Computed values

C₈H₂₂Al₂F₂N₂O₈P₂ (space group P-1) by r2SCAN+rVV10 => average net Bader charge per N atom -1.13 e, average net Bader charge per H atom 0.13 e, average net Bader charge per Al atom 2.60 e, average net Bader charge per C atom 0.14 e, average net Bader charge per P atom 3.91 e, average net Bader charge per O atom -1.62 e
C₁₆H₁₂CoN₂O₆ (space group P2₁/c) by r2SCAN+rVV10 shifted to the HSE06 gap => long-wavelength index of refraction 1.74, high-frequency dielectric constant ε∞ 3.04, optical constant n at 589 nm 1.78, optical birefringence (λ → ∞) 0.470, birefringence (λ = 589 nm) 0.516, Abbe number (νd) 28
Al1 Ir1 O8 Sr4 (space group P2₁/c) by r²SCAN => DOS at the Fermi level (SOC included) 0.14 per eV per atom
Mn2 Se4 Zr1 (space group P4₁22) by r²SCAN => formation energy from the elements -1.17 eV atom⁻¹
Ag3 Cu2 F7 (space group I4/mmm) by r2SCAN+U => Ag 4d orbital occupancy per atom 10, centre of gravity of the occupied Ag 4d states with respect to the top of the valence band -1.01 eV, Cu 3d orbital occupancy per atom 9.1, centre of gravity of the occupied Cu 3d states with respect to the top of the valence band -3.57 eV, F 2p orbital occupancy per atom 5.7, centre of gravity of the occupied F 2p states with respect to the top of the valence band -3.84 eV
LiAmSe2 (space group R-3m) by r²SCAN => net magnetization 1.50 μ_B/atom
Fe1 S12 Ti6 (space group C2/m) by r²SCAN (remark: metallic, and in good metals electrons carry most of the heat) => K/μ 1.33, speed of sound (longitudinal) 5.59 km/s, transverse acoustic velocity 3.42 km/s, mean sound speed 3.78 km/s, Debye temperature TD 425 K, κ_min 0.99 W/mK
C10H8N2O2 (space group Pc) by r2SCAN+rVV10 => electron DOS mass mde 7.1 m0, effective DOS Nc (T = 300 K) 4.8e+20 cm^-3, energy offset of the second conduction band from the first 0.00 eV, hole effective mass 5.7 m0, hole density-of-states effective mass 9.1 m0, valence band effective density of states Nv at 300 K 6.9e+20 cm^-3
LiTiCoSn (space group F-43m) by HSE06 => theoretical minimum direct energy gap 2.00 eV, theoretical band gap with SOC 1.51 eV, theoretical direct band gap with SOC 1.96 eV
U2Ni21B6 (space group Fm-3m) by r²SCAN => U 6d orbital occupancy per atom 3.7, centre of gravity of the occupied U 6d states with respect to the Fermi energy -3.86 eV, U 5f orbital occupancy per atom 2.9, centre of gravity of the occupied U 5f states with respect to the Fermi energy -1.98 eV, Ni 3d orbital occupancy per atom 8.8, centre of gravity of the occupied Ni 3d states with respect to the Fermi energy -2.28 eV
Cd1 F6 Ni2 (space group P4₂/mnm) by r2SCAN+U => average net Bader charge per Cd atom 1.52 e, average net Bader charge per Ni atom 1.51 e, average net Bader charge per F atom -0.76 e
Bi1 Pd5 Se1 (space group P4/mmm) by r²SCAN => formation energy from the elements -0.22 eV atom⁻¹